Computed values

single Nb atom on freestanding pristine monolayer NbS₂ in the 1H phase / RPBE on rev-vdW-DF2 geometries (remark: the same calculation in r2SCAN+rVV10 missed its lab check) / binding energy (at its deepest site, against the free atom, positive if bound): 6.36 eV / energy relative to the free atom (at the transition state for passing through): -3.71 eV
single Sc atom on freestanding monolayer 1H-WSe₂ with a V_W defect / r²SCAN+rVV10 (remark: this method missed its lab check) / binding energy (at its deepest site, against the free atom, positive if bound): 10.37 eV / energy relative to the free atom (at the transition state for passing through): -5.71 eV / energy relative to bulk Sc (at its deepest site): -6.17 eV / energy relative to bulk Sc (at the transition state for passing through): -1.51 eV / energy relative to an adatom on the pristine sheet (at its deepest site): -8.79 eV / energy relative to an adatom on the pristine sheet (at the transition state for passing through): -4.13 eV
single Sn atom on freestanding 1H-MoSe₂ monolayer with an Se divacancy formed by removing the top and bottom Se atoms of one column / RPBE on r²SCAN+rVV10 geometries (remark: the same calculation in r2SCAN+rVV10 missed its lab check) / binding energy (at its deepest site, against the free atom, positive if bound): 2.26 eV / energy relative to the free atom (at the transition state for passing through): 0.48 eV / energy relative to an adatom on the pristine sheet (at its deepest site): -1.67 eV / energy relative to an adatom on the pristine sheet (at the transition state for passing through): 1.06 eV
Al in Fm3̄m, no. 225, Ti-F complex (substitutional Ti and off-center substitutional F on two Al sites), 108-site supercell, pair separation 4.97 Å, lattice-site separation 3.99 Å, no common host neighbors, F coordinated by 3 Al / RPBE on rescaled r²SCAN geometries (remark: the same calculation in r2SCAN missed its lab check on indium's pairs in Cu and Ag; takes r2SCAN's k-mesh correction, which is too large for this functional; may include binding to the vacancy beside F; the interaction reaches far, so further shells and periodic images may matter; may not be converged with the k-mesh) / binding energy (positive if they attract): 0.106 eV
Pd adatom on free-standing 1L 1H-MoS₂ with a MoS6 nanopore (one Mo and all six S bonded to it absent) / r²SCAN+rVV10 (remark: this method missed its lab check; the empty opening is metastable) / binding energy (at its deepest site, against the free atom, positive if bound): 5.75 eV / energy relative to bulk Pd (at its deepest site): -1.31 eV / energy relative to an adatom on the pristine sheet (at its deepest site): -3.10 eV
Cu in Fm3̄m, no. 225, interstitial-substitutional C-Cl pair (Cl on the Cu site), pair at 3.38 Å in a cell of 108 lattice sites, no bridging host atoms, 6 Cu in the first shell of C / RPBE on rescaled r²SCAN geometries (remark: not checked against measurements) / binding energy (positive if they attract): 0.183 eV
one Mn atom on free-standing pristine monolayer 1T-SnS2 / RPBE on r²SCAN+rVV10 geometries (remark: the same calculation in r2SCAN+rVV10 missed its lab check) / binding energy (at its deepest site, against the free atom, positive if bound): 2.83 eV / energy relative to the free atom (at the transition state for passing through): -0.56 eV
single Ru atom on freestanding 1H-MoSe₂ monolayer with an Se divacancy formed by removing the top and bottom Se atoms of one column / rev-vdW-DF2 on r²SCAN+rVV10 geometries (remark: the same calculation in r2SCAN+rVV10 missed its lab check) / binding energy (at its deepest site, against the free atom, positive if bound): 4.91 eV / energy relative to the free atom (at the transition state for passing through): -3.75 eV / energy relative to an adatom on the pristine sheet (at its deepest site): -2.11 eV / energy relative to an adatom on the pristine sheet (at the transition state for passing through): -0.94 eV